Within DFT (LDA), BaSi2 (P6/mmm) (compare: structure) is found to have a DFT-LDA bandgap Eg of 0.00 eV. When BaSi2 (phase not stated) is measured, the band gap is 1.3 eV (approximate value).
Bi4In4Cs3 (I4/mmm) (wavelength: 633, thickness: 10) was studied in r2SCAN+rVV10, where its CIELAB b* equals 4, its C* value in CIELAB colour space equals 5, its flat-surface solar absorptance equals 57 %, its daylight transmittance at a film thickness of 10 nm equals 34 %, its spectral bandwidth of optical hyperbolicity equals 0.53 eV and its reflectance contrast between polarisations at 633 nm equals 23 points.
RuLiAs (P4/nmm) was studied in phonons alone in r2SCAN, at 300 K, where its electron MFP at 300 K from r²SCAN equals 10.7 nm.
MoZr7 (Im-3m) was studied in DFT-PBE, where its net magnetic moment μ equals 0.00 Bohr magnetons per atom.
Rh3InPb2 (P6/mmm) was studied in r2SCAN+rVV10, where its net magnetic moment μ equals 0.00 Bohr magnetons per atom.
Within DFT-PBE, RuScAs (Pnma) is found to have a calculated density of 7.39 g/cc, a ΔE vs. competing phases of 53 meV per atom, an atomisation energy per atom of 5.52 eV/atom and a density of states at the Fermi level of 0.38 per eV per atom.
Within r2SCAN+rVV10, Sn3Ca2Te5 (I4/mmm) is found to have an average volume per atom of 32.0 Å3/atom.
Ca6SiN2Se (Imm2) was studied in a calculation of effective masses (r2SCAN on HSE06's structure, without spin-orbit coupling), where its direction-averaged hole mass equals 0.42 mₑ, its electron density-of-states effective mass equals 0.59 mₑ, its minimum directional electron effective mass equals 0.35 mₑ, its electron effective mass in the heaviest direction equals 0.43 mₑ, its energy separation to the next conduction band at the CBM equals 0.01 eV and its density of states effective mass of holes mdh equals 0.69 mₑ.